r2SCAN run on Li3Y2ScS6 (space group C2/m) finished: electron DOS effective mass = 1.2 m₀, effective density of states in the conduction band at room temperature = 3.3e+19 per cm³, energy of the next conduction band above the lowest one = 0.43 eV, hole eff. mass = 0.96 m₀, hole density-of-states effective mass = 2.8 m₀, valence band effective density of states Nv at room temperature = 1.2e+20 per cm³
r2SCAN run on RbKZrF6 (space group P-31c) finished: electron DOS effective mass = 1.3 m₀, effective density of states in the conduction band at room temperature = 3.9e+19 per cm³, energy of the next conduction band above the lowest one = 0.06 eV, hole eff. mass = 48 m₀, hole density-of-states effective mass = 34 m₀, valence band effective density of states Nv at room temperature = 5.1e+21 per cm³
r2SCAN run on K2Ga2Sb2O7 (space group P-3m1) finished: electron DOS effective mass = 1.3 m₀, effective density of states in the conduction band at room temperature = 3.6e+19 per cm³, energy of the next conduction band above the lowest one = 1.11 eV, hole eff. mass = 2.7 m₀, hole density-of-states effective mass = 4.0 m₀, valence band effective density of states Nv at room temperature = 2e+20 per cm³
r2SCAN+rVV10 run on KAgSe (space group P4/nmm) finished: electron DOS effective mass = 0.19 m₀, effective density of states in the conduction band at room temperature = 2.1e+18 per cm³, energy of the next conduction band above the lowest one = 2.06 eV, hole eff. mass = 0.89 m₀, hole density-of-states effective mass = 3.3 m₀, valence band effective density of states Nv at room temperature = 1.5e+20 per cm³
r2SCAN+rVV10 run on NdHoGeCl2 (space group P3m1) finished: electron DOS effective mass = 0.97 m₀, effective density of states in the conduction band at room temperature = 2.4e+19 per cm³, energy of the next conduction band above the lowest one = 2.42 eV, hole eff. mass = 1.0 m₀, hole density-of-states effective mass = 2.3 m₀, valence band effective density of states Nv at room temperature = 9e+19 per cm³
r2SCAN+rVV10 run on Fr2LiYI6 (space group Fm-3m) finished: electron DOS effective mass = 3.9 m₀, effective density of states in the conduction band at room temperature = 2e+20 per cm³, energy of the next conduction band above the lowest one = 0.00 eV, hole eff. mass = 1.2 m₀, hole density-of-states effective mass = 4.9 m₀, valence band effective density of states Nv at room temperature = 2.8e+20 per cm³
r2SCAN+rVV10 run on Ba3AlAs3 (space group Pnma) finished: electron DOS effective mass = 0.50 m₀, effective density of states in the conduction band at room temperature = 9e+18 per cm³, energy of the next conduction band above the lowest one = 0.19 eV, hole eff. mass = 1.1 m₀, hole density-of-states effective mass = 2.6 m₀, valence band effective density of states Nv at room temperature = 1e+20 per cm³
r2SCAN run on Ba2SrCrN4 (space group Pmmn) finished: electron DOS effective mass = 1.0 m₀, effective density of states in the conduction band at room temperature = 2.6e+19 per cm³, energy of the next conduction band above the lowest one = 0.51 eV, hole eff. mass = 1.5 m₀, hole density-of-states effective mass = 3.7 m₀, valence band effective density of states Nv at room temperature = 1.8e+20 per cm³
r2SCAN+U run on Fe4Ti2O9 (space group Cc) finished: electron DOS effective mass = 12 m₀, effective density of states in the conduction band at room temperature = 1.1e+21 per cm³, energy separation to the next conduction band of the same spin = 0.04 eV, hole density-of-states effective mass = 25 m₀, valence band effective density of states Nv at room temperature = 3.2e+21 per cm³, energy separation to the next valence band of the same spin = 0.05 eV
r2SCAN+U run on Ca2BiMnO6 (space group Cmc21) finished: electron DOS effective mass = 5.2 m₀, effective density of states in the conduction band at room temperature = 3e+20 per cm³, energy separation to the next conduction band of the same spin = 0.00 eV, exchange splitting between the conduction band minima of the two spin channels = 0.90 eV, hole eff. mass = 3.5 m₀, hole density-of-states effective mass = 4.6 m₀
r2SCAN+U run on MnTi2GeO6 (space group R3) finished: electron DOS effective mass = 19 m₀, effective density of states in the conduction band at room temperature = 2.2e+21 per cm³, energy separation to the next conduction band of the same spin = 0.01 eV, hole eff. mass = 2.1 m₀, hole density-of-states effective mass = 2.4 m₀, valence band effective density of states Nv at room temperature = 9.6e+19 per cm³
r2SCAN+rVV10 run on BaCuPuSe3 (space group Cmcm) finished: electron DOS effective mass = 6.2 m₀, effective density of states in the conduction band at room temperature = 3.9e+20 per cm³, energy separation to the next conduction band of the same spin = 0.02 eV, hole eff. mass = 0.87 m₀, hole density-of-states effective mass = 1.5 m₀, valence band effective density of states Nv at room temperature = 4.8e+19 per cm³
r2SCAN+U run on pyrochlore Dy2V2O7 finished: electron DOS effective mass = 0.57 m₀, effective density of states in the conduction band at room temperature = 1.1e+19 per cm³, energy separation to the next conduction band of the same spin = 0.00 eV, exchange splitting between the conduction band minima of the two spin channels = 1.01 eV, hole eff. mass = 8.3 m₀, hole density-of-states effective mass = 15 m₀
r2SCAN+rVV10 run on Cs3AuH4 (space group Imm2) finished: electron DOS effective mass = 1.1 m₀, effective density of states in the conduction band at room temperature = 2.8e+19 per cm³, energy of the next conduction band above the lowest one = 0.18 eV, hole eff. mass = 1.3 m₀, hole density-of-states effective mass = 2.7 m₀, valence band effective density of states Nv at room temperature = 1.1e+20 per cm³
r2SCAN+U run on ZnCrAsO6 (space group P4_2nm) finished: electron DOS effective mass = 6.5 m₀, effective density of states in the conduction band at room temperature = 4.1e+20 per cm³, energy separation to the next conduction band of the same spin = 0.00 eV, exchange splitting between the conduction band minima of the two spin channels = 1.48 eV, hole eff. mass = 1.6 m₀, hole density-of-states effective mass = 0.97 m₀
r2SCAN run on Li5PuO5 (space group C2/m) finished: electron DOS effective mass = 23 m₀, effective density of states in the conduction band at room temperature = 2.8e+21 per cm³, energy separation to the next conduction band of the same spin = 0.51 eV, hole eff. mass = 18 m₀, hole density-of-states effective mass = 11 m₀, valence band effective density of states Nv at room temperature = 8.7e+20 per cm³